{"compound": "monoclinic HfO2", "space_group": "P21/c", "system": "interstitial Ir, net spin 1 μB at charge 0 and 0 μB at charge -1, in a metastable form at charge -1", "method": "HISS", "remark": "one charge is never the lowest (negative U)", "configuration coordinate displacement ΔQ for the 0/-1 transition [amu^½ Å]": 3.77, "largest atomic displacement between the 0 and -1 charge states [angstrom]": 0.29}
{"compound": "beta-silicon nitride", "system": "titanium-on-silicon substitution, net spin 1 μB at charge -1 and 2 μB at charge -2", "method": "HISS", "configuration coordinate displacement ΔQ for the -1/-2 transition [amu^½ Å]": 1.55, "largest atomic displacement between the -1 and -2 charge states [angstrom]": 0.16}
{"compound": "silicon (Si)", "system": "complex of a hydrogen interstitial and an iron interstitial, net spin 2 μB at charge +1 and 3 μB at charge 0, in a metastable form at charge 0", "method": "r2SCAN meta-GGA", "configuration coordinate displacement ΔQ for the +1/0 transition [amu^½ Å]": 2.27, "largest atomic displacement between the +1 and 0 charge states [angstrom]": 0.71}